Formula  Symmetry  Case  Method  Remark  Result
PH3 adsorbed on the clean W(110) surface  -  associative (non-dissociative) adsorption at 0.88 nm⁻²  RPBE  at best metastable, as a reacted form is lower in r2SCAN+rVV10  shortest P(adsorbate)-W(surface) bond length 2.50 Å
N on O's site in amorphous In-Ga-Zn oxide (In:Ga:Zn = 5:1:6)  -  at an O site originally bonded to Ga at 1.84 Å, In at 2.06 Å, In at 2.16 Å  HISS  a learned potential made the glass; not checked against measurements, and a related check on crystals missed; one site in one model  transition level ε(+/−) measured down from the CBM 1.36 eV; transition level ε(+/−) measured from the VBM 1.76 eV
oxidation of the germanium model compound GeH(GeH3)F–GeH3 at its Ge–Ge bond by the HO2⁻ anion in water  -  extra explicit H2O: 3, etchant: 1 mol/L, reaction type: multistep oxidation  r²SCAN-D4/SMD//B3LYP-D4  this method missed its lab check  Gibbs free energy of association of the separated reactants into the reactant complex at 25 °C 20.1 kJ mol⁻¹; ΔG(INT) vs. separated reactants (adduct, 25 °C) -12.3 kJ mol⁻¹; Gibbs free energy of TS2 (Ge–O bond formation, Ge–Ge and O–O bond cleavage) relative to the separated reactants at 25 °C 26.6 kJ mol⁻¹; Gibbs free energy change from the separated reactants to the product complex at 25 °C -369.2 kJ mol⁻¹
tetragonal Al-V compound Al3V  I4/mmm  V-rich by 0.2 at.%, D0_22 phase  PBEsol + dilute-defect thermodynamics  the same calculation in r2SCAN missed its lab check on diffusion in compounds; a lower path may exist  basal-plane apparent activation energy for diffusion by the V interstitial mechanism at 300 °C, formation plus migration 4.88 eV
gaseous HfF4(NH3)  -  name: amminetetrafluorohafnium  ωB97M-V//ωB97X-D3(BJ)  -  energy change of the cation on relaxation from the neutral geometry (cation consists of weakly bound fragments) -2.33 eV
methylated amorphous SiO2 (a model of SiOCH), with 2.8 Si-CH3 and 1.4 OH per nm², carrying the product of O-H* + RuCp2 → O-Ru(C5H5)* + CpH  -  H2 adsorbed, slab cell with a surface area of 1.45 nm²  r²SCAN+rVV10  one patch of a glass that a learned potential made; the slab may have a lower form  adsorption-induced change in cell dipole moment, positive with the positive end outward 0.04 e Å; shift in the adsorption energy due to zero-point vibrations 0.16 eV; ΔS_ads^harm at 250 °C, 1 bar -121 J/(mol K)
Cl in place of Ti at the (101) twin boundary in C54-phase TiSi2  -  1.24 solute atoms per square nanometre, a-axis shortest, c-axis longest  DFT (r2SCAN)  not checked against measurements  segregation energy from the same sort of site in bulk TiSi2 (negative if bound) at the most stable site -0.29 eV
the reaction Co(tmeda)Cl2* → Co(CH3N(CH3)CH2CHN(CH3)CH3)Cl2* + H* on Si-terminated CoSi2(111)  -  tmeda: tetramethylethylenediamine  harmonic transition-state theory on rev-vdW-DF2  this method missed its lab check on barriers; a bond is so stretched that an adsorbate may be little more than its pieces; the path may rise further; the barrier may be too low, as DFT didn't follow the whole path; only an estimate, as no saddle converged  log₁₀(k_−1/s⁻¹), reverse step, per site with θ = 1 for each reacting adsorbate, T = 300 °C -5.9
OH-terminated amorphous HfO2 (6.7 OH nm⁻²)  -  reaction O-H* + HfCp(NMe2)3 → O-Hf(C5H5)(NMe2)2* + HNMe2 (HfCp(NMe2)3 = (cyclopentadienyl)tris(dimethylamido)hafnium) at a full inhibitor layer of bis(dimethylamino)dimethylsilane (bound by SiMe2(NMe2)2 + H* → SiC4H12N* + C2H7N; 1.7 per nm²), less one molecule per cell,, slab cell with a surface area of 1.19 nm²  ωB97M-V//r²SCAN+rVV10  not checked against measurements; one patch of a glass that a learned potential made  energy of the adsorbed products relative to the separated reactants -1.76 eV; overall reaction energy, separated reactants to separated products -1.32 eV
cyclo-CH(O)CHCHCHCH adsorption structure on Ir(111)  -  -  RPBE//rev-vdW-DF2  the same calculation in rev-vdW-DF2 missed its lab check  formation energy w.r.t. H2O(g) + CH4(g) + H2(g) 6.85 eV
HCl on an unpassivated Si(100) wafer surface, p(2×2) with buckled dimers  -  associative (non-dissociative) adsorption at 0.85 nm⁻²  HSE06-D3//r²SCAN+rVV10  the same calculation in r2SCAN+rVV10 missed its lab check; at best metastable, as a reacted form is lower in r2SCAN+rVV10  adsorption energy, defined as E(adsorbate/surface) − E(surface) − E(free adsorbate) -0.43 eV
t-phase (P42/nmc) Hf0.5Zr0.5O2 with an uncompensated O-vacancy concentration of 3.12% of O sites  -  zero pressure, one Hf16Zr16O62 SQS  r²SCAN+rVV10  this method missed its lab check  energy relative to the polar orthorhombic Pca2_1 phase 43.5 meV per formula unit